First-principles data

compound; symmetry; theory; nearest-neighbour Ga–S distance [angstrom]; nearest-neighbour Ag–S distance [angstrom]; nearest-neighbour Ga–Te distance [angstrom]
AgGaTeS; Cc; r2SCAN+rVV10; 2.30; 2.53; 2.60